Simulation summary

B1 MgO, Tc<sub>Mg</sub> center, in its lowest form at each charge / DD-r2SCAN (remark: not checked against measurements) / relaxation volume (charge +1, Fermi level at the valence band top) 3.2 Å³ / relaxation volume (charge +1, Fermi level at the conduction band bottom) 13.6 Å³
La<sub>3</sub>Pd<sub>4</sub> (R-3, no. 148), r2SCAN structure / HSE06 + Boltzmann transport with a constant mean free path (remark: not checked against measurements) / transverse orbital magnetoresistance Δρ/ρ (averaged over three axes, with field times mean free path at 100 T nm) 3.5 % / transverse orbital magnetoresistance Δρ/ρ (averaged over three axes, with field times mean free path at 1000 T nm) 87 % / longitudinal orbital magnetoresistance Δρ/ρ (averaged over three axes, with field times mean free path at 100 T nm) 1.9 % / longitudinal orbital magnetoresistance Δρ/ρ (averaged over three axes, with field times mean free path at 1000 T nm) 39 %
baddeleyite-type HfO<sub>2</sub>, Ti<sub>i</sub> center, net spin 1 μB at charge +3 and 0 μB at charge +2 / HSE (remark: the spin is unsure; such barriers missed their lab check, and real ones can be far lower) / classical capture barrier from the configuration-coordinate curves (electron capture at charge +3) 0.80 eV / Marcus capture barrier (electron capture at charge +3) 0.65 eV
the gas-phase dissociative electron attachment e⁻ + SiMe2(NMe2) → SiMe2 + NMe2⁻ / PBE0-D3(BJ)//ωB97X-D3(BJ) (remark: not checked against measurements) / thermochemical threshold energy at 0 K 2.57 eV
bare Cu(111), tricarbonyl(trimethylenemethane)ruthenium adsorbed on a full inhibitor layer of butanethiol (bound by BuSH → C4H9S* + ½ H2; 6.1 per nm²), 1.48 nm² cell / rev-vdW-DF2//r2SCAN+rVV10 (remark: not checked against measurements) / molecular adsorption energy (negative if bound) -0.27 eV
gas-phase dissociative ionization e⁻ + SiF2(NHtBu) → SiF2 + NHtBu⁺ (rearranged) + 2 e⁻ / ωB97M-V//ωB97X-D3(BJ) (remark: not checked against measurements) / thermochemical threshold energy at 0 K 7.07 eV
reaction CH<sub>3</sub>C(O)OOH + Si(OH)(SiH<sub>3</sub>)<sub>2</sub>(SnH<sub>3</sub>) → CH<sub>3</sub>COOH + Si(OH)(SiH<sub>3</sub>)(SnH<sub>3</sub>)(OSiH<sub>3</sub>) in aqueous solution, undissociated molecules at 1 mol/L in pure water, no explicit solvent / PBE0-D3(BJ)/SMD//B3LYP-D4 (remark: checked against only a few measurements) / Gibbs energy of reaction at 25 °C -487.8 kJ/mol
wurtzite ZnO (P6<sub>3</sub>mc, no. 186), Si<sub>Zn</sub>-V<sub>Zn</sub> complex, charge +2, spin 1, about Cs symmetry, nucleus: Zn with 4 O at 1.94 to 2.00 Å, 2.0 Å from the atom with the most spin, mean of 2 alike, the lower in isotropic coupling's size of 2 such / HSE (remark: the isotropic part lacks core polarization) / principal ⁶⁷Zn hyperfine value (smallest in size) -8.39 MHz / principal ⁶⁷Zn hyperfine value (middle in size) -9.12 MHz / principal ⁶⁷Zn hyperfine value (largest in size) -11.5 MHz
BNB(ads) → BN(ads) + B(ads) on the Mo(321) surface / rev-vdW-DF2 (remark: a lower path, on which other bonds change too, may exist) / N-B distance in the transition state (breaking bond) 2.04 Å / magnitude of the transition state's imaginary frequency (rigid slab) 313 cm-1 / net Bader charge on the adsorbate in the transition state -1.76 e / zero-point correction to the forward barrier -0.04 eV
H-covered AlN(0001) surface with (2×2) periodicity and N adatoms, neutral Sc atom on Al's site, 1.00 nm² cell / ωB97M-V//r2SCAN+rVV10 (remark: r2SCAN+rVV10 missed its lab check) / segregation energy from the fifth atomic layer to the top atomic layer (a covered site) (negative if favourable) 0.24 eV / segregation energy from the fifth atomic layer to the top atomic layer (a site that bears an adatom) (negative if favourable) -1.19 eV / segregation energy from the fifth atomic layer to the third atomic layer (negative if favourable) -0.96 eV
amorphous InGaZnO4 of low density (5.24 g/cm³), O atom (bonded to 1 In and 2 Ga; 3.00 Å from the defect) at an O vacancy holding one H (charge -1; as H on metal; the missing O was bonded to 2 Ga and 1 Zn; nearest metals Ga at 1.4 Å, Ga at 1.4 Å, Zn at 1.9 Å, Ga at 3.8 Å and In at 3.8 Å) / HSE06 on r2SCAN geometries (remark: such values missed their lab check; a learned potential made the glass; metals trap two of the electrons, and in HSE06 such forms are almost never as stable as charge +1) / quadrupole coupling C_Q of ¹⁷O 4.36 MHz
clean NiAl(110) with adsorbed NH, coverage 1.08 per nm², intact / vdW-DF2 (remark: the same calculation in r2SCAN+rVV10 missed its lab check) / adsorption energy (negative if bound) -4.49 eV